Calculated properties

When diffusion of interstitial helium in hexagonal palladium silicide Pd₂Si (P-62m, No. 189) (He adjacent to 3 Pd at the highest saddle for diffusion parallel to the (001) plane) is calculated with r²SCAN, the minimum He-Pd distance is 1.83 Å, the separation of the helium atom from the closest ideal He-neighboring palladium lattice site is 1.44 Å and the jump length λ of the helium atom is 3.74 Å.